Calculated properties

ωB97X-D3(BJ) run on the gas-phase silylation Al(CH3)2Cl + SiH4 → Al(SiH3)(CH3)2 + HCl finished: entropy of reaction at 298 K and 1 bar = 18.1 J/(mol K), ZPE contribution to the enthalpy of reaction = -5.4 kJ mol⁻¹
ωB97X-D3(BJ) run on homogeneous gas reaction in which NbI5 and Al(CH3)3 swap ligands to yield Nb(CH3)I4 and Al(CH3)2I finished: entropy of reaction at 298 K and 1 bar = 13.8 J/(mol K), ZPE contribution to the enthalpy of reaction = 3.8 kJ mol⁻¹
ωB97X-D3(BJ) run on gas-phase oxidative addition Rh(C2H4)2(acac) + HCl → RhH(C2H4)2(acac)Cl, acac: acetylacetonate finished: entropy of reaction at 298 K and 1 bar = -135.9 J/(mol K), ZPE contribution to the enthalpy of reaction = 8.1 kJ mol⁻¹
ωB97X-D3(BJ) run on the gas-phase protolysis Rh(Me-amd)(CO)2 + CH3OH → Rh(CH3O)(CO)2 + HMe-amd, HMe-amd: N,N'-dimethylacetamidine, Me-amd: N,N'-dimethylacetamidinate finished: entropy of reaction at 298 K and 1 bar = 35.4 J/(mol K), ZPE contribution to the enthalpy of reaction = 0.6 kJ mol⁻¹
ωB97X-D3(BJ) run on homogeneous gas reaction in which TaCl5 and SiH2I2 swap ligands to yield TaCl4I and SiH2ClI finished: entropy of reaction at 298 K and 1 bar = 13.8 J/(mol K), ZPE contribution to the enthalpy of reaction = 0.5 kJ mol⁻¹
ωB97X-D3(BJ) run on gas-phase silylation Ir(Me-amd)(CO)2 + SiH4 → Ir(SiH3)(CO)2 + HMe-amd, HMe-amd: N,N'-dimethylacetamidine, Me-amd: N,N'-dimethylacetamidinate finished: entropy of reaction at 298 K and 1 bar = 45.1 J/(mol K), ZPE contribution to the enthalpy of reaction = 9.5 kJ mol⁻¹
ωB97X-D3(BJ) run on homogeneous gas reaction in which GeCl4 and SiH2Cl2 swap ligands to yield GeHCl3 and SiHCl3 finished: entropy of reaction at 298 K and 1 bar = 8.7 J/(mol K), ZPE contribution to the enthalpy of reaction = 0.7 kJ mol⁻¹
ωB97X-D3(BJ) run on gas-phase proton-transfer reaction RhCl(CO)2 + HI → RhI(CO)2 + HCl finished: entropy of reaction at 298 K and 1 bar = -3.3 J/(mol K), ZPE contribution to the enthalpy of reaction = 2.0 kJ mol⁻¹
ωB97X-D3(BJ) run on homogeneous gas reaction in which Ga(CH3)3 and SiH2Cl2 swap ligands to yield GaH(CH3)2 and SiHCl2CH3 finished: entropy of reaction at 298 K and 1 bar = 3.0 J/(mol K), ZPE contribution to the enthalpy of reaction = -0.5 kJ mol⁻¹
ωB97X-D3(BJ) run on gas-phase oxidative addition Ru(acac)2(CO) + NH3 → RuH(acac)2(NH2)(CO), acac: acetylacetonate (remark: a species has a lower, rearranged form; the path may end in a higher isomer of the product) finished: entropy of reaction at 298 K and 1 bar = -162.4 J/(mol K), ZPE contribution to the enthalpy of reaction = 4.4 kJ mol⁻¹
ωB97X-D3(BJ) run on gas-phase reaction HfCp2Cl2 + SiH(OSiH3)3 → HfHCp2Cl + SiCl(OSiH3)3, second reactant: a molecular model of a hydride; surface modeled: silica finished: entropy of reaction at 298 K and 1 bar = 29.4 J/(mol K), ZPE contribution to the enthalpy of reaction = -5.3 kJ mol⁻¹
ωB97X-D3(BJ) run on gas-phase reaction MoOF4 + Si(OSiH3)3 → MoOF3 + SiF(OSiH3)3, second reactant: a molecular model of an E′ centre, which is a threefold Si with an unpaired electron; surface modeled: silica finished: entropy of reaction at 298 K and 1 bar = 7.8 J/(mol K), ZPE contribution to the enthalpy of reaction = 1.6 kJ mol⁻¹